First-principles data

| compound | space group | system | theory | remark | result |
|---|---|---|---|---|---|
| MnGa2O4 | C2/m | (010) surface, 6.0 Å film | PBEsol+DMFT | not the ground state | largest persistent d-electron local moment in the paramagnet 4.853 μ_B; largest instantaneous d-electron local moment 4.868 μ_B |
| Rh7Co2 | P-31m | (10-10)-oriented surface, 7.9 Å thin film | PBEsol+DMFT | not the ground state | largest persistent d-electron local moment in the paramagnet 1.467 μ_B; largest instantaneous d-electron local moment 1.907 μ_B; ratio of the quasiparticle effective mass to the band mass 2.111 |
| Ni4Pd | Immm | - | PBEsol+DMFT | - | largest persistent d-electron local moment in the paramagnet 0.432 μ_B; largest instantaneous d-electron local moment 1.050 μ_B; ratio of the quasiparticle effective mass to the band mass 2.551 |
| Ba3YFe2O9 | P-3m1 | - | PBEsol+DMFT | - | largest persistent d-electron local moment in the paramagnet 3.424 μ_B; largest instantaneous d-electron local moment 3.628 μ_B |
| YCoRuGe2 | I-4m2 | - | PBEsol+DMFT | - | largest persistent d-electron local moment in the paramagnet 0.078 μ_B; largest instantaneous d-electron local moment 1.447 μ_B |
| Ta4FeP | P4/mcc | - | PBEsol+DMFT | - | largest persistent d-electron local moment in the paramagnet 0.192 μ_B; largest instantaneous d-electron local moment 1.731 μ_B |
| Pd3S2 | R32 | (10-11)-oriented surface, 4.4 Å thin film | PBEsol+DMFT | - | largest persistent d-electron local moment in the paramagnet 0.064 μ_B; largest instantaneous d-electron local moment 0.881 μ_B; ratio of the quasiparticle effective mass to the band mass 1.114 |
| La5NiTe2 | Pbam | (010)-oriented surface, 6.3 Å thin film | PBEsol+DMFT | - | largest persistent d-electron local moment in the paramagnet 0.065 μ_B; largest instantaneous d-electron local moment 1.045 μ_B; ratio of the quasiparticle effective mass to the band mass 1.020 |